Calculated properties

free-standing (001) slab of antipolar orthorhombic (Pbca) HfO2 with 6 cation layers, indexed on a 10.0 × 5.2 × 5.0 Å cell, with 2 HF taken up on each face per 52 Å² cell
functional: r2SCAN+rVV10
remark: not checked against measurements
specific surface energy (mean of both faces, relative to the crystal and free HF at 0 K): 0.60 J m-2
relative energy (references: bulk monoclinic P21/c and free HF, 0 K): 185.2 meV per cation
bulk energy difference ΔE, parent phase minus monoclinic (P21/c) phase: 24.0 meV per cation
ΔE_ads per HF vs. the bare slab (exothermic if negative): -2.621 eV

freestanding (111)-oriented Hf0.5Zr0.5O2 thin film 3 cation layers thick, cut from the ferroelectric orthorhombic Pca2_1 phase, polar axis c, Hf and Zr in alternate planes, with 1 × (F⁻ added on the positive face and O replaced by F on the negative face) per 45 Å² cell
functional: r2SCAN on r2SCAN+rVV10 geometries
remark: not checked against measurements
specific surface energy (mean of both faces, relative to the crystal and free HF and H2O at 0 K): 0.83 J m-2
formation energy relative to bulk monoclinic P21/c and gas-phase HF and H2O at 0 K: 447.9 meV per cation
bulk energy difference ΔE, parent phase minus monoclinic (P21/c) phase: 54.6 meV per cation
energy change ΔE on adding charges to the faces of the bare film by uptake of HF and loss of H2O (per pair, negative when favoured): -2.950 eV
vacuum-level shift on going from the negatively to the positively polarised face: 0.38 eV

a free-standing (010) film of 6 cation layers cut from antipolar orthorhombic (Pbca) ZrO2, indexed on a 10.1 × 5.3 × 5.1 Å cell, at +1.5% biaxial strain, bare
functional: PBEsol on r2SCAN+rVV10 geometries
remark: not checked against measurements
specific surface energy (mean of both faces, relative to the equally strained crystal): 1.44 J m-2
formation energy from unstrained monoclinic (P21/c) bulk: 460.6 meV per cation
ΔE_bulk of the parent crystal at the same strain vs. the strain-free m-phase (P21/c): 64.6 meV per cation
magnitude of the vacuum-level step across the film: 0.00 eV

a free-standing (001) film of 5 cation layers cut from anatase (I41/amd) TiO2, bare
functional: LDA on r2SCAN+rVV10 geometries
remark: not checked against measurements
specific surface energy (mean of both faces): 1.33 J m-2
magnitude of the vacuum-level step across the film: 0.00 eV